Co3Ge4La2Ru (P-4m2, tetragonal) was studied in r²SCAN, where its lattice parameter a equals 4.167 Å, its lattice constant c equals 10.15 Å, its crystal density equals 7.975 g/cc and its mean nearest-neighbour distance equals 2.542 Å.
CaMn2O5 (Pmmn) (+3% uniaxial strain along [001]) was studied in SevenNet-0 (machine-learned potential), where its atomic volume equals 11.0 Å3/atom.
Within r²SCAN, Ni3O4 (Cmmm, orthorhombic) ((001)-plane biaxial strain: +3%, cell clamped out of plane) is found to have a mean nearest-neighbour distance of 1.934 Å, a minimum first-shell distance around O of 1.883 Å and a maximum first-shell bond length around oxygen of 2.078 Å.
H6Mg2Ru (Fm-3m, cubic) (pressure: 6 GPa) was studied in r²SCAN, where its conduction-band effective mass equals 0.72 m_0.
Within PBEsol+DMFT, Al2CrGe (I4/mmm, tetragonal) (+3.6% [100]/[001] shear strain) is found to have a largest paramagnetic-state d-shell local moment at long times of 1.823 Bohr magnetons and a largest instantaneous d-shell moment m_inst of 2.567 Bohr magnetons.
InNbO4 (P2/c, monoclinic) was studied in PBEsol, where its orientationally averaged effective hole mass (harmonic average) equals 1.946 m_0.
Nb3Ni2Si4Ta (Cm, monoclinic) was studied in GAM, where its density of states N(E) averaged over approximately EF ± 0.2 eV equals 0.258 states/eV per atom.
AgIrRu4 (P3m1, trigonal) was studied in PBEsol, where its elastic modulus C33 equals 469.1 GPa, its elastic modulus C44 equals 76.81 GPa, its Poisson's ratio (Voigt–Reuss–Hill average) equals 0.302, its aggregate compressional wave velocity VP equals 5.713 km s⁻¹, its transverse sound velocity vt of the polycrystalline aggregate equals 3.041 km s⁻¹ and its Debye temperature derived from elastic moduli equals 419.9 K.
Within LDA, O9Pb2SnTi3 (Cmmm, orthorhombic) is found to have an orientationally averaged effective hole mass (harmonic average) of 0.431 m_0.
C11H20N2O3 (P1, triclinic) was studied in rVV10, where its E_f equals -0.35 eV/atom.
Within HSE06, WO3 (P4/nmm) (+0.75% shear strain between [001] and [100]) is found to have a computed minimum direct energy gap of 1.730 eV, an elastic strain energy of 0.166 meV/atom and a shearing stress (τ) of 0.472 GPa. Experimentally, unstrained WO3 (P21/c) has a smallest direct gap of 3.5 eV (direct optical gap, photoelectrochemical).
CS2 (P42/mnm) was studied in HSE06+D3, where its computed minimum direct energy gap equals 4.073 eV.